DFT results

| Crystal | Symmetry | System | Functional | Remark | Result |
|---|---|---|---|---|---|
| trigonal AgBa2 | P-3m1, trigonal | - | HSE06 | doubtful: it includes the strain energy of another functional's geometry | formation energy -0.11 eV per atom |
| ZnSiO3 ilmenite | - | Ge atom occupying a Si lattice site, substituted fraction x = 1/8 | SevenNet-l3i5+D3(BJ) (machine-learned potential) | - | substitutional energy 3.03 eV |
| monoclinic NaP4N7 | C2/c, monoclinic | Sn atom occupying a P lattice site (site 1 of 2), substituted fraction x = 1/16 | DSH | - | calculated energy of the lowest unoccupied state relative to the highest occupied state 3.600 eV; total magnetization of the cell 1 μ_B; maximum local spin moment 0.535 μ_B |
| monoclinic In4Mg4Ba5 | C2/m, monoclinic | (101) face, 14.1 Å slab | r2SCAN | - | E_vac − E_F 2.48 eV |
| orthorhombic AlGa4InP6 | Pmm2, orthorhombic | B atom occupying a Ga lattice site (site 2 of 4), substituted fraction x = 1/8 | revTPSS | doubtful: it includes the strain energy of another functional's geometry | substitutional energy 1.19 eV |
| monoclinic ordered Cs0.2Rb0.8F | C2/m, monoclinic | (100) face, 5.8 Å slab | PBEsol | - | surface energy γ 0.47 J/m^2 |
| BaLa8Ir4 | C2/m | (110) surface, 12.3 Å film | HSE06 | - | density of electronic states g(E) within roughly 0.2 eV on either side of the Fermi level 0.622 states/eV per atom |
| CaIr4Si2 | P42/mnm | (001) surface, 9.6 Å film | r2SCAN | - | surface energy γ 2.26 J/m^2 |
| pyrite-type RuO2 | - | Se atom occupying a Ru lattice site, substituted fraction x = 1/8 | r2SCAN | - | cell length a 4.883 Å; avg. dopant–NN distance (6 neighbors) 2.081 Å; volumetric strain based on volume per atom 2.808 % |
| monoclinic Sn2Ag4Au3 | C2/m, monoclinic | - | PET-OMAD-S (machine-learned potential) | - | G_VRH 19.74 GPa; VRH Young's modulus 55.68 GPa; Poisson's ratio (Voigt–Reuss–Hill average) 0.410; v_L (polycrystal) 3.175 km s⁻¹; polycrystalline shear wave velocity 1.238 km s⁻¹; θ_D from the mean sound velocity 159.3 K |
| La3NiAl5 | P31m | neutral Al vacancy (6-fold site), 27-atom cell, from the pure elements | AM05 | doubtful: it includes the strain energy of another functional's geometry | formation energy 1.94 eV |
| VSnS4 | C2/m | sheet, 2 layers | HISS | doubtful | E_vac − E_CBM 6.28 eV |
| Pt2NiPd5Ge4Si4 | I4mm | - | PET-OMat-S (machine-learned potential) | - | polycrystalline shear wave velocity 2.057 km s⁻¹; θ_D from the mean sound velocity 279.5 K |
| monoclinic Sn6Au3Pd | P2_1/c, monoclinic | (001) face, 19.2 Å slab | HSE06 | - | calculated bandgap 0.00 eV |
| cubic PbScBa2O6 | Fm-3m, cubic | neutral Ba vacancy, 30-atom host supercell | r2SCAN+rVV10 | - | density of electronic states g(E) within roughly 0.4 eV on either side of the Fermi level 0.881 states/eV per atom |
| rhombohedral WV4 | R-3m, rhombohedral | (0001) face, 13.0 Å slab | LDA | doubtful: it includes the strain energy of another functional's geometry | surface energy γ 3.22 J/m^2 |